Within HSE (33% exact exchange) defect energies with mass action, beryllium-doped CuGaSe$_{2}$ with a dopant concentration of 10^15 cm⁻³, grown at 350 °C with anion and copper shares of 1 and 0.5 respectively is found to have a log10 hole carrier concentration (cm-3) of 18.11, a log₁₀ of the concentration of compensating charges in cm⁻³ of 15.35 and a solute supersaturation Δμ of -0.450 eV.

Within VASP (PBEsol with hybrid band edges), silicon grown at 1200 °C under a hydrogen partial pressure of 10^0 bar with gallium and tin concentrations of 10^19.58 and 10^20 cm⁻³ respectively is found to have a log10 hole carrier concentration (cm-3) of 19.58.